DFT results

## Mn$_{17}$Fe$_{12}$ (I$\bar{4}$3m)
r2SCAN results
maximum on-site magnetic moment: 3.74 μ_B
spontaneous magnetization: 0.18 T
abs((N_↑ − N_↓)/(N_↑ + N_↓)) at E$_{F}$: 5 %

## BaZn$_{11}$ (I4$_{1}$/amd), (321) surface plane
r2SCAN results
specific surface energy: 1.01 J/m²

## Hg3CdTe4 (P-43m)
QSGW results
smallest direct gap from quasiparticle self-consistent GW: 0.45 eV

## RhZn (Pm$\bar{3}$m), (210) surface plane
r2SCAN results
specific surface energy: 2.10 J/m²